DFT results

PBE0-D3(BJ)//ωB97X-D3(BJ) gives the gas-phase silylation Cu(iPr-amd) + SiHCl3 → Cu(SiCl3) + HiPr-amd (HiPr-amd: N,N'-diisopropylacetamidine, iPr-amd: N,N'-diisopropylacetamidinate) (remark: not checked against measurements) a reaction enthalpy at 298 K of -28.6 kJ/mol.
r²SCAN molecular dynamics predicts that the recoil ejection of Si from the surface of α-cristobalite SiO2(101) with 4.9 F per nm², then modified (O replaced by 2 F: 0.6 per nm²) (kick along the outward normal to the Si atom and not to its ligands, which has 2 Si-O and 2 Si-F bonds to the surface or its ligands and lies 1.00 Å below the highest atom, 1.63 nm² cell at 0 K, one trajectory after a recoil of 20.26 eV, the departing fragment being the kicked atoms with any ligands that hung on them, less any that have broken away) has a rise of the departing fragment (at 11.41 fs) of 0.52 Å, a rise of the departing fragment (at 25.78 fs) of 1.03 Å, a rise of the departing fragment (at 42.79 fs) of 1.55 Å, a rise of the departing fragment (at 61.05 fs) of 2.04 Å and a rise of the departing fragment (at 80.34 fs) of 2.52 Å.
DFT-PBEsol predicts that the band of the rock of CH3 bonded to C (mixed with the C-C stretch of CH3 bonded to C; rock of CH2 bonded to C and N; the higher in wavenumber of 2 such; 7 modes per cell) at the reacting site after the step Si-H* + Hf(NEt2)4 → Si-Hf(NEt2)3* + HNEt2 on 2×1-reconstructed (100) face of silicon with one hydrogen atom chemisorbed on every dimer atom (cell covering 1.2 square nanometres) (remark: not checked against measurements; the product may have lower forms) has an infrared intensity (per cell, field normal to the surface) of 3.6 km/mol.
LC-ωPBE-D3(BJ)/SMD//B3LYP-D4 gives the aqueous cleavage of the Zn-O bond of Zn(OH)(H2O)2-OIn(OH)2(H2O) (a cluster model of an oxide of In, Ga, Zn or Sn, such as IGZO or ITO) by H2O2 (keeping its O-O bond) (3 further explicit waters, etchant at 1 mol/L, a path on which the metal first binds the new group) (remark: this method missed its lab check; the metal has fewer neighbors than in many solids, so may react far more easily than its film; the metal may hold too few waters; ωB97M-V's barriers on metals are below measured ones; forms with a further bridge, which can be much lower, were left out) a log10 of the Eyring rate per bond in s⁻¹ (25 °C, 1 mol/L of etchant) of 6.9.
r²SCAN on HSE06 geometries gives substitutional F on the N site adjacent to substitutional Fe on the Ga site (F_N–Fe_Ga) in wurtzite GaN (charge +2, spin 5/2, about Cs symmetry, nucleus: N with 1 Fe at 1.91 Å and 3 Ga at 1.95 to 1.97 Å, 1.91 Å from the atom with the most spin, mean of 2 alike) a quadrupole coupling eQVzz/h of ¹⁴N of -0.72 MHz and a net spin on the atom (in its Voronoi cell) of 0.221 electrons.
HISS gives interstitial molecular N2 in amorphous In-Ga-Zn-O with In:Ga:Zn of 1:1:2 (mean over sites next to voids) (remark: a learned potential made the glass; not checked against measurements; a lower hop is often missed; one hop doesn't show how mobile it is) a lowest single-hop barrier (charge 0, N2 moves to another place) of 2.04 eV.
DFT-r2SCAN gives the recoil ejection of GeCl from the surface of Cl-modified Ge(100) (3.1 Cl atoms/nm² added to the clean p(2×2) buckled-dimer surface) (entire GeCl fragment knocked perpendicularly away from the surface, initially held by 3 Ge–Ge bonds with its Ge atom 2.03 Å lower than the highest atom, lateral cell area 1.28 nm², 0 K) (remark: on a coarse k-mesh that may miss the band edges) a calculated band gap of the slab (before the kick) of 0.79 eV.
DFT-r2SCAN gives polar orthorhombic (Pca21) HfO2 with Ba on 3.12% of the cation sites and W on 3.12% of the cation sites (stress-free, one quasi-random Hf30BaWO64 cell, uniform polarization reversal with oxygen crossing the cation planes, through Pbcm) (remark: the same calculation in r2SCAN+rVV10 missed its lab check; real films switch at far lower fields) an intrinsic coercive field from the path's steepest slope (forward) of 18.1 MV/cm and an intrinsic coercive field from the path's steepest slope (backward) of 20.0 MV/cm.
rev-vdW-DF2 predicts that the elementary step CH3CH(CH3)OH* ⟶ CH3CH(CH3)O* + H* on a Ru(0001) surface precovered with 1,5-cyclooctadiene at 1.3 nm⁻² (1.59 nm² cell, cod: 1,5-cyclooctadiene) (remark: this method missed its lab check on clean surfaces' barriers) has an activation barrier from the adsorbed reactant of 0.54 eV.
RPBE//rev-vdW-DF2 predicts that SiH2I2 adsorbed on the Ni/Si-terminated (111) surface of NiSi precovered with 1.9 Me-amd per nm² (1.54 nm² cell, Me-amd: N,N'-dimethylacetamidinate) (remark: the same calculation in rev-vdW-DF2 missed its lab check on clean surfaces; a pose with a barely broken bond is lower; an adsorbed state may be short-lived; it may split as it lands; the search may have missed a lower arrangement of the layer; the clean surface's cell may differ in width; it binds differently on the clean surface) has a change in adsorption energy from the clean surface (positive if weaker) of 0.14 eV.
TASK on r²SCAN+rVV10 geometries predicts that 2H-MoSe2 (P63/mmc) with Ti on 4.17% of the Mo sites (6.7×10²⁰ cm⁻³) (bulk layered crystal, periodic array of neutral dopants, at the undoped r2SCAN+rVV10 lattice, no spin-orbit coupling) (remark: not checked against measurements; its carriers are neither clearly free nor bound) has a shift of the conduction band edge on doping (aligned at the host's cores) of 0.048 eV, a spectral weight kept by the conduction band edge of 96 % and a share of the conduction band edge on Ti of 0.4 %.
DFT-r2SCAN predicts that an In atom (bonded to 5 O; to 6 O without the defect; 2.68 Å from the defect) at an O vacancy (charge +2; the missing O was bonded to 4 In; nearest metals In at 2.4 Å, In at 2.4 Å, In at 2.6 Å, In at 2.7 Å and In at 3.6 Å) in amorphous In-Zn-O with In:Zn = 5:1 (remark: such values missed their lab check, which had only other elements; a learned potential made the glass) has a quadrupole coupling C_Q of ¹¹⁵In of 319 MHz and a field-gradient asymmetry η of 0.67.
DFT-HSE06 gives substitutional F on the O site adjacent to antisite Si on the Hf sublattice (F_O–Si_Hf) in zircon-type HfSiO4 (lowest-energy configuration for each charge state) (remark: not checked against measurements) a transition level above valence band (0/-1) of 5.08 eV, a pressure coefficient of the transition level's height above the valence band (0/-1) of 40 meV/GPa and a pressure coefficient of the transition level's depth below the conduction band (0/-1) of -16 meV/GPa.
r²SCAN+rVV10 gives tetragonal (P42/nmc) Hf0.5Zr0.5O2 (clamped to the polar phase's (011) plane at -2% biaxial strain, in its own lowest orientation, one quasi-random Hf16Zr16O64 cell) a mean bond length of Hf of 2.138 Å and a mean bond length of Zr of 2.154 Å.
ωB97M-V/C-PCM//B3LYP-D4 gives the aqueous cleavage of the Sn-N bond of SnF3-NHSn(OH)3 (a cluster model of the oxidised surface of a nitride of Sn) by OH⁻ (3 further explicit waters, etchant at 1 mol/L, hydrolysis) (remark: this method missed its lab check; the change with temperature is unreliable; rough, as its top isn't a saddle; the metal has fewer neighbors than in many solids, so may react far more easily than its film; the metal may hold too few waters; ωB97M-V's barriers on metals are below measured ones; forms with a further bridge, which can be much lower, were left out) a log10 of the Eyring rate per bond in s⁻¹ (80 °C, 1 mol/L of etchant) of -0.7.
transition-state theory with Eckart tunneling on PBE0-D3(BJ)//ωB97X-D3(BJ) predicts that the gas-phase protolysis Cu(dmap)2 + N2H4 → Cu(NH2NH)(dmap) + Hdmap (Hdmap: 1-dimethylamino-2-propanol, dmap: 1-dimethylamino-2-propoxide) (remark: the same calculation in ωB97M-V missed its lab check on rates) has a log10 of the rate constant in cm³ molecule⁻¹ s⁻¹ (100 °C, high-pressure limit) of -19.7, a log10 of the rate constant in cm³ molecule⁻¹ s⁻¹ (200 °C, high-pressure limit) of -18.0, a log10 of the rate constant in cm³ molecule⁻¹ s⁻¹ (300 °C, high-pressure limit) of -17.4 and a log10 of the rate constant in cm³ molecule⁻¹ s⁻¹ (400 °C, high-pressure limit) of -17.0.
RPBE//rev-vdW-DF2 predicts that the reaction MoCl4* + SiCl3* → MoCl3* + SiCl4* on Mo/Si-terminated tetragonal MoSi2(110) has an activation barrier from the separately adsorbed reactants of 1.05 eV.
RPBE//r²SCAN+rVV10 predicts that the reaction Cu(PMe3)2* + I* → Cu vacancy + CuI(PMe3)2(g) at a top Cu atom (originally bonded to 3 I) on CuI(110) (1.52 nm² cell) (remark: not checked against measurements; includes a rearrangement of the surface; the vacancy's form may be peculiar to r2SCAN+rVV10) has a desorption energy of the etch product of -0.09 eV.
ωB97M(2) with measured sublimation enthalpies predicts that the reaction MoCp(CO)2(NO)(g) + 3/2 HCHO(g) → Mo(s) + 3/2 C2H2(g) + HCN(g) + 9/2 CO(g) + 2 H2(g) (remark: the same calculation in ωB97M-V missed its lab check) has a reaction enthalpy at 298 K of 4.21 eV.
r²SCAN+rVV10 gives a surface O atom (bonded to H and Al, and to Zn of the adsorbate; 0.5 Å below the adsorbate-free surface's top heavy atom) beside the adsorbed product of the step O-H* + ZnEt2 → O-ZnEt* + C2H6 on amorphous Al2O3 with 7.2 OH groups/nm² (adsorbed at a surface density of 0.90 × 10¹⁴ per cm²) (remark: one small patch, and a learned potential made the glass; the surface is metastable, as it has a lower form; the product may have lower forms) a bond length O-H of 0.96 Å, a bond length O-Al of 1.89 Å and a bond length O-Zn (to the adsorbate) of 1.93 Å.
r²SCAN+rVV10 predicts that the etch step (*C)3CH + NF2(g) → (*C)3C• + NHF2(g) (NF2• taking H) on H-covered diamond(111) at 1 monolayer (H : top C = 1:1) (computational cell spanning 0.88 nm² in the surface plane) (remark: its k-points omit Γ, so the gap may be too wide) has a lowest unoccupied level of the slab (after the step, with any gaseous product gone, relative to vacuum) of -1.84 eV.
PBEsol on HSE06 geometries gives F on O's site next to F on O's site in monoclinic ZrO2 (P21/c) (charge +1, spin 1/2, on the O site with 3 Zr at a mean 2.09 Å and the O site with 3 Zr at a mean 2.09 Å, about C1 symmetry, nucleus: Zr with 7 O at 2.07 to 2.27 Å, 3.28 Å from the atom with the most spin) (remark: hardly checked against measurements for such a metal; much of the isotropic part may be the PAW potential's error; the isotropic part is numerically unsure by about 3 MHz; the orbital term is left out, and may be large; the isotropic part lacks core polarization) an isotropic ⁹¹Zr hyperfine coupling a of 16.3 MHz.
r²SCAN+rVV10 + harmonic transition-state theory on rescaled rev-vdW-DF2 geometries and vibrations predicts that outward diffusion of F at the Si-terminated IrSi(011) surface (axes b < a < c, 1.3 F atoms/nm², from its most stable site 2.15 to 4.3 Å deep to that up to 2.15 Å deep) (remark: not checked against measurements; a whole plane shifted sideways, so it may depend on the slab's size) has a log10 of the rate constant in s⁻¹ (200 °C) of 7.8, a log10 of the rate constant in s⁻¹ (300 °C) of 8.7 and a log10 of the rate constant in s⁻¹ (400 °C) of 9.3.
rev-vdW-DF2 gives the surface reaction CCCHCCF* → CCCHCC* + F* over θ-CuAl2(101) (Al/Cu termination) a C-F distance in the transition state (breaking bond) of 1.53 Å, a magnitude of the transition state's imaginary frequency (rigid slab) of 143 cm-1, a net Bader charge on the adsorbate in the transition state of -2.89 e and a zero-point correction to the forward barrier of -0.04 eV.